Calculated properties

crystal, theory, remark, ΔEr (each adsorbed species calculated separately) [eV]
"IrSi(011) surface reaction cyclo[CH2CH2CH2CH2CH2CH2CH2CH2]* → cyclo[CH2CH2CH2CH2CH2CH2CH2CH]* + H* (silicon termination, unit cell with b < a < c)", rev-vdW-DF2, not checked against measurements, -0.39